Calculated properties

We ran DFT (r2SCAN) on tetragonal LaCr2Si2 (I4/mmm, No. 139) (-0.8% uniaxial strain along [110]) and found that its magnetic moment per atom is 0.00 Bohr magnetons per atom.
We ran DFT (r2SCAN) on MgPdBN (P4/nmm) and found that its V/N is 12.0 Å³/atom.
When tetragonal HfCrIr6 (P4/mmm, No. 123) (on the lattice of HfCrPt6) is calculated with r2SCAN-L, the magnetic moment per atom is 0.12 Bohr magnetons per atom.
We ran DFT (r2SCAN) on Co3N (P6322) (+1.6% biaxial strain in the (10-10) plane) and found that its electronic density of states near the Fermi level (within about 0.2 eV) is 0.962 states/eV per atom, its spin polarisation near the Fermi level is -73.88 % and its largest on-site spin moment is 1.349 Bohr magnetons.
We ran MACE-MPA-0 (machine-learned potential) on monoclinic In5GaN3As3 (Cm, No. 8) and found that its ΘD (elastic) is 240.4 K.
We ran r2SCAN0 on orthorhombic Mg2TiO4 (dimagnesium titanate) (Imma, No. 74) and found that its theoretical bandgap energy is 6.24 eV.
We ran DFT (r2SCAN) on PtTl2F6 (P-3m1) (-3% uniaxial strain along [1-100]) and found that its median of the energy distribution of optical transitions is 7.175 eV, its E_strained − E_unstrained is 1.836 meV atom⁻¹ and its uniaxial stress (tension positive) is -1.022 GPa.
Experimentally, unstrained FeS (NiAs type, P63/mmc) has an ordered moment of 4 μB (for Fe). When FeS (P63/mmc) (on the lattice of VS) is calculated with DFT (r2SCAN), the electronic density of states near the Fermi level (within about 0.2 eV) is 0.814 states/eV per atom, the average Fermi velocity is 3.085 10⁵ m/s, the spin polarisation near the Fermi level is -20.45 % and the largest on-site spin moment is 3.182 Bohr magnetons.
When rhombohedral CoAu2AgIn2 (R3m, No. 160) is calculated with hybrid DFT (HSE06) (remark: doubtful: it includes the strain energy of another functional's geometry), the enthalpy of formation is -0.03 eV per atom.
When trigonal Ga2B2As3Sb (P3m1, No. 156) is calculated with AM05, the enthalpy of formation is 0.18 eV per atom.
When rhombohedral CdGa4P4Se (R3m, No. 160) is calculated with PET-OMAD-S (machine-learned potential), the Hill shear modulus is 38.35 GPa, the polycrystalline Young's modulus (Hill) is 97.69 GPa, the stiffness matrix element C11 is 127.9 GPa, the stiffness matrix element C12 is 45.61 GPa, the stiffness matrix element C13 is 37.67 GPa and the stiffness matrix element C33 is 150.4 GPa.
We ran B3PW91 on triclinic Cu2CdGeSeS3 (P1, No. 1) and found that its theoretical bandgap energy is 1.72 eV.
Measurements on TiCo2Sn (Heusler, L2_1, Fm-3m) find a saturation moment per atom of 0.472 μB. We ran mBEEF on tetragonal TiCo2Sn (P4/mmm, No. 123) and found that its magnetic moment per atom is 0.52 Bohr magnetons per atom.
We ran DFT (r2SCAN) on orthorhombic VPd2 (Immm, No. 71) (+1% biaxial strain in the (010) plane) and found that its electronic density of states near the Fermi level (within about 0.2 eV) is 0.822 states/eV per atom, its average Fermi velocity is 4.011 10⁵ m/s, its E_strained − E_unstrained is 1.373 meV atom⁻¹ and its mean biaxial stress (tension positive) is 1.491 GPa.
When tetragonal Y2Co5P2 (P4/mmm, No. 123) (+1.5% biaxial strain in the (001) plane) is calculated with DFT (PBEsol), the perpendicular strain ε⊥ along the (001) normal is -1.347 %.
When tetragonal Y2MnZn4Ga3 (P-4m2, No. 115) is calculated with PET-OMat-S (machine-learned potential), the wavenumber of the lowest-lying optical phonon at the Brillouin zone centre (negative if imaginary) is 64.46 1/cm.